Simulation summary

At the PBEsol+D3(BJ) level, orthorhombic Ga$_2$AgCuSe$_4$ in Fmm2 (remark: doubtful: it includes the strain energy of another functional's geometry) shows an energy relative to the I-4 order of 16.24 meV/atom.

At the TPSSh level, orthorhombic ZnMgHg$_2$Se$_4$ in Aem2 (remark: doubtful: it includes the strain energy of another functional's geometry) shows an energy relative to the I-4 order of -0.489 meV/atom.

According to HSE, monoclinic CdMgGe$_2$As$_4$ in C2 (ordered, space group C2) has an energy relative to the I-4 order of 1.101 meV/atom.

According to PET-OMat-S (machine-learned potential), Zn4SeSTe2 in No. 39 has an energy relative to the I-4 order of 0.510 meV/atom.

According to SOGGA, orthorhombic Ga$_2$ZnPo$_4$ in Fmm2 (remark: doubtful: it includes the strain energy of another functional's geometry) has an energy relative to the I-4 order of 3.788 meV/atom.

At the LDA level, orthorhombic InLi$_2$BS$_4$ in Ama2 (remark: doubtful: it includes the strain energy of another functional's geometry) shows an energy relative to the I-4 order of 43.80 meV/atom.

At the GGA-PBEsol level, monoclinic PbSnBeMgAs$_4$ in C2 (ordered, space group C2) shows an energy relative to the I-4 order of -5.639 meV/atom.

At the r²SCAN level, orthorhombic In$_2$LiAgTe$_4$ in Fmm2 (remark: doubtful: it includes the strain energy of another functional's geometry) shows an energy relative to the I-4 order of 8.298 meV/atom.

According to N12, orthorhombic Zn$_2$HgCdS$_4$ in Fmm2 (remark: doubtful: it includes the strain energy of another functional's geometry) has an energy relative to the I-4 order of 10.81 meV/atom.